Calculated properties

rhombohedral antimony tritelluride [No. 166], $\mathrm{B_{Te}}$, on the 6c site with 3 Sb neighbours at a mean 3.00 Å by r2SCAN+rVV10 => distance between B and its nearest neighbor Sb in the -1 charge state 2.31 Å, Δr(B) from the lattice site, q = -1 2.09 Å, distance between B and its nearest neighbor Te in the -3 charge state 2.30 Å, Δr(B) from the lattice site, q = -3 1.91 Å